Computed values

formula; symmetry; theory; magnetic moment [μ_B/atom]
BCl3; P63/m; r2SCAN+D4; 0.0
elpasolite K2NaCrF6; -; GGA-PBE; 0.0
tetragonal Ta8NiSe; P4/nmm; r2SCAN+rVV10; 0.0
PtInGa; P4/nmm; r²SCAN; 0.0
La6GaBr7; Fm-3m; r2SCAN+U; 0.0
Li3Sc2Al2B2; P-6m2; GGA-PBE; 0.0
trigonal KMgInSb2; P3m1; HSEsol; 0.0
cubic Li2RhAg; Fm-3m; r²SCAN; 0.0
monoclinic ScUO4; C2/c; r²SCAN; 0.2
hexagonal cesium magnesium tribromide; P6_3/mmc; HSEsol; 0.0
CrSi2-type WAl2; -; GGA-PBE; 0.0
triclinic CoCrGe2O6(OH)2; P1; r²SCAN; 0.0